First-principles data

AM05 gives rhombohedral AlCu$_{2}$Pt$_{2}$ (space group R-3m, #166) (remark: doubtful: it includes the strain energy of another functional's geometry) an enthalpy of formation of -0.12 eV atom⁻¹. rev-vdW-DF2 predicts that trigonal PtSn$_{3}$S$_{8}$ (space group P-3m1, #164) has an enthalpy of formation of -0.50 eV atom⁻¹. r2SCAN+rVV10 predicts that trigonal ordered Sr$_{0.25}$Ca$_{0.75}$Ag (space group P3m1, #156) has an enthalpy of formation of -0.13 eV atom⁻¹. SevenNet-0 (machine-learned potential) gives orthorhombic Ni$_{3}$CoV$_{4}$Si$_{4}$ (space group Pmm2, #25) an enthalpy of formation of -0.24 eV atom⁻¹. AM05 gives tetragonal Hg$_{4}$PbTe$_{5}$ (space group I-4m2, #119) an enthalpy of formation of -0.18 eV atom⁻¹. r2SCAN-L gives hexagonal AuScMg (space group P-62m, #189) (remark: doubtful: it includes the strain energy of another functional's geometry) an enthalpy of formation of -0.57 eV atom⁻¹. r2SCAN+D3(BJ) gives triclinic BiSb$_{3}$P$_{4}$Se$_{4}$ (space group P1, #1) an enthalpy of formation of -0.02 eV atom⁻¹. r2SCAN predicts that monoclinic Y$_{4}$Sb$_{3}$Bi (space group P2/c, #13) has an enthalpy of formation of -1.35 eV atom⁻¹. PBEsol predicts that trigonal TlHgCsCl$_{6}$ (space group P312, #149) has an enthalpy of formation of -1.03 eV atom⁻¹. r2SCAN gives trigonal Pb$_{2}$KRbAs$_{2}$ (space group P3m1, #156) an enthalpy of formation of -0.48 eV atom⁻¹. r2SCAN gives rhombohedral Pd$_{8}$YLa$_{3}$Cd$_{4}$ (space group R-3m, #166) an enthalpy of formation of -0.71 eV atom⁻¹. N12 predicts that monoclinic Ni$_{3}$Li$_{7}$ (space group C2/m, #12) has an enthalpy of formation of 0.15 eV atom⁻¹. PET-MAD-S 1.6 (machine-learned potential) gives tetragonal HgLiFrTe$_{2}$ (space group I-4m2, #119) an enthalpy of formation of -0.89 eV atom⁻¹. r2SCAN gives SbGa3P2As2 (space group Cm) an enthalpy of formation of -0.18 eV atom⁻¹. r2SCAN predicts that monoclinic ordered Ca$_{3}$As$_{1.5}$P$_{0.5}$ (space group Cm, #8) (remark: doubtful: it includes the strain energy of another functional's geometry) has an enthalpy of formation of -1.34 eV atom⁻¹. SevenNet-l3i5+D3(BJ) (machine-learned potential) gives triclinic C$_{6}$H$_{14}$N$_{4}$O$_{4}$Te$_{2}$ (space group P-1, #2) (remark: doubtful: it relaxed to a cell whose proportions differ from the given one's by over 8%) an enthalpy of formation of -0.36 eV atom⁻¹.